| Formula | Symmetry | Case | Theory | Remark | Result |
|---|---|---|---|---|---|
| Y3Ni2AuIn3 | P31m, trigonal | neutral Ni vacancy (V_Ni), supercell size: 27 atoms | r2SCAN meta-GGA | - | avg. 1NN radial relaxation around the defect (+ outward, − inward) 0.045 Å; maximum host-atom displacement Δr_max 0.066 Å |
| V5MoSi2 | P-4m2 | Zr substituting for V (site 1 of 2), 1 in 20 | AM05 | doubtful: it includes the strain energy of another functional's geometry | ΔE_sub 1.42 eV |
| Ba3Cr2S6 | R-3c, rhombohedral | Sb-on-S substitution (Sb_S), sublattice concentration 1/24 | DFT (PBEsol) | not the ground state | total magnetization of the cell 23 μ_B; largest single-site spin moment (m_max) 2.788 μ_B |
| Cu2HgSiO4 | Pmn21 | - | r2SCAN meta-GGA | - | theoretical band gap Eg 0.00 eV |
| Cd2HgSSe2 | I-4m2, tetragonal | - | DFT (PBEsol) | - | lowest zone-centre optic mode frequency (negative when imaginary) 25.54 1/cm |
| La3ZnIn2 | P4/mmm | (110) surface, 10.6 Å film | r2SCAN+rVV10+SOC | - | work function φ 3.03 eV |
| Ti3MoSi4 | Cmc21, orthorhombic | neutral Ti on the Mo site (Ti_Mo), supercell size: 32 atoms | HISS | - | electronic DOS in a window of about ±0.4 eV centered on the Fermi energy 0.390 states/eV per atom |
| La2ZnN2 | I4/mmm | - | r2SCAN meta-GGA | - | electronic DOS in a window of about ±0.4 eV centered on the Fermi energy 0.327 states/eV per atom |
| Hf4Nb2Al3C3 | C2/c, monoclinic | In-on-Al substitution (In_Al) (site 2 of 2), sublattice concentration 1/6 | HSE06 hybrid DFT | - | electronic DOS in a window of about ±0.4 eV centered on the Fermi energy 0.274 states/eV per atom |
| K4ZnP2 | R-3m, rhombohedral | - | WC | doubtful: it includes the strain energy of another functional's geometry | ΔHf -0.39 eV atom⁻¹ |
| Heusler HfNi2Al | - | Zr-on-Hf substitution (Zr_Hf), sublattice concentration 1/8 | DFT (PBEsol) | - | ΔE_sub 0.08 eV |
| PtAg8 | I4/mmm | Pd substituting for Ag (next to 10 Ag and 2 Pt), 1 in 24 | PET-OMat-S (machine-learned potential) | - | ΔE_sub -0.21 eV |
| Ti2V3Si4 | P21/c, monoclinic | - | DFT (PBEsol) | - | electronic DOS in a window of about ±0.4 eV centered on the Fermi energy 0.539 states/eV per atom |
| LaRuGe3 | I4mm | neutral La vacancy, 25-atom cell, from the pure elements | r2SCAN meta-GGA | - | formation energy E_f 5.12 eV |
| Pd2Si | P31m, trigonal | Pt-on-Pd substitution (Pt_Pd) (4-fold site), sublattice concentration 1/18 | r2SCAN+rVV10 | - | ΔE_sub -0.16 eV |
| Sb2S2Te | R3m, rhombohedral | 2D sheet, 1-layer slab | HSE06+D3(BJ) | doubtful | electron affinity 3.93 eV |